Calculated properties

When AuYGe in P6_3mc is calculated with revTPSS, the formation energy per atom is -0.9 eV per atom.
We ran MS2 on NaCl-type ThN and found that its formation energy per atom is -1.6 eV per atom. When ThN (Fm-3m) is measured, the formation enthalpy is -391.2 kJ/mol (298 K).